According to DFT (r2SCAN), the (110) surface of Hf2NbAg in P4/mmm (9.5 Å film) has a calculated band-gap energy of 0.00 eV.
According to DFT (r2SCAN), a neutral Ge-on-Sn antisite defect (Ge(Sn)) in SnGe6Si in No. 38 (vs. pure elements, 32 atoms/cell) has an E_form of -0.31 eV.